First-principles data

compound	symmetry	system	method	remark	result	experiment
LuMg2AuO4	P-3m1	-	HSEsol	-	atomic volume 13 Å³ per atom	-
BiO4Sc (11-1)	P2/c, no. 13	-	r²SCAN	-	surface energy per unit area 1.2 J/m²	-
ScS	P63/mmc	-	r2SCAN+rVV10	-	density ρ 3.64 g/cm^3; atomisation energy per atom 5.81 eV per atom; electronic DOS g(EF) 0.386 per eV per atom	ScS (NaCl type, Fm-3m): density 3.66 g/cm³ (298 K)
IrPt3Si2	P-4m2, no. 115	-	r²SCAN	-	net spin moment 0.0 Bohr magnetons per atom	-
B7HfHgSc3	P-3, no. 147	-	r²SCAN	-	net spin moment 0.0 Bohr magnetons per atom	-
Ag13Zn2 (10-1)	P-1, no. 2	-	r²SCAN	-	surface energy per unit area 1.0 J/m²	-
Ag3F8Ta	C2/c, no. 15	-	HSE	-	calculated band gap 4.1 eV	-
C2Re3Tc	Pmn2_1, no. 31	-	GGA-PBEsol	-	E_f -0.1 eV per atom	-
Hf2N2Te (10-11)	P-3m1, no. 164	-	r2SCAN+rVV10	-	WF 4.4 eV	-
K4Sb6Te6Ti9	R-3m, no. 166	-	r2SCAN+rVV10	the magnetic order is undecided	maximum local moment m_max 0.65 μ_B; magnetisation μ0M 0.02 T; abs(P(EF)) 18 %	-
Hf7V9Si8	P4mm	-	r²SCAN	-	shear modulus 64 GPa; elastic modulus (E) 172 GPa	-
In6N4Ni13Pd5 (102)	P4/mmm, no. 123	spin-unpolarized	r²SCAN	-	surface energy per unit area 1.5 J/m²	-
Ir2K6O9	Cm, no. 8	-	r²SCAN	the crystal is unstable	reaction energy for O2 evolution 0.86 eV per molecule	-
Al47Mo9Ti8	Pmmm, no. 47	-	r²SCAN	-	shear modulus 101 GPa; elastic modulus (E) 242 GPa	-
Ca2Ir2Sn (11-1)	C2/c, no. 15	-	r²SCAN	-	non-dissociative N2 adsorption energy with the r2SCAN functional -1.32 eV	-
Sc11Te16	C2/m, no. 12	-	r2SCAN+rVV10	-	weighted surface energy of the Wulff shape 0.44 J/m²; relative area of the most exposed facet family in the Wulff construction 38 %; degree of flatness of the equilibrium particle shape 1.78; elongation of the Wulff shape 1.04; particle sphericity from the Wulff construction 0.82; E_form (5 nm NP) -1.297 eV per atom	-
Hf2O6Zr	Pca2_1, no. 29	-	r²SCAN	-	low-frequency dielectric constant 23	-
Zn5TeS4	I-4	-	r²SCAN	-	shallow-donor binding energy in the hydrogenic effective-mass approximation 29.9 meV; donor Bohr radius 26.1 Å; static dielectric constant for point-charge screening 9.2	-
ordered In1.5Al0.5O3	R-3, no. 148	-	HSE	-	E_f -2.0 eV per atom	-
O7Pa2Sr2	Fd-3m, no. 227	-	r2SCAN+rVV10	-	shear modulus 58 GPa; elastic modulus (E) 148 GPa	-
La2CeYTi2O10	Pmn21	-	r²SCAN	-	atomic volume 15 Å³ per atom	-
B47CCrHf11Mg12	Cm, no. 8	-	GGA-PBEsol	-	net spin moment 0.0 Bohr magnetons per atom	-
FeLa2NaO6	P2_1/c, no. 14	-	r2SCAN+rVV10	-	atomic volume 12 Å³ per atom	-
Al3GeN5Zn	Cm, no. 8	-	r²SCAN	-	shear modulus 119 GPa; elastic modulus (E) 298 GPa	-
Al2GaIr4RbSi	P4/nmm, no. 129	-	r²SCAN	-	density ρ 9.54 g/cm^3; energy relative to the most stable decomposition products 67 meV/atom; atomisation energy per atom 5.55 eV per atom; electronic DOS g(EF) 0.29 per eV per atom	-
CoFeN2	I-42d, no. 122	-	r²SCAN	-	maximum local moment m_max 2.67 μ_B; magnetisation μ0M 0.00 T; abs(P(EF)) 0.00 %	-
As2Cs3P4Pa3	P-3m1, no. 164	-	r²SCAN	-	net spin moment 0.0 Bohr magnetons per atom	-
BaClF15Pd7 (111)	Pm, no. 6	-	r²SCAN	perhaps lowered by a distortion	surface energy per unit area 0.6 J/m²	-
Li3SiSe4	P-1	-	HSE	-	calculated band gap 3.0 eV	-
Ba2O6RbRe (001)	P2_1/c, no. 14	-	r²SCAN	-	surface energy per unit area 0.6 J/m²	-
CdF6Zn2	P4_2/mnm, no. 136	-	DD-RSH-CAM with spin-orbit coupling	-	calculated band gap 9.5 eV	-
O12Te2Ti3 (01-12)	R-3, no. 148	-	r²SCAN	perhaps lowered by a distortion	surface energy per unit area 0.9 J/m²	-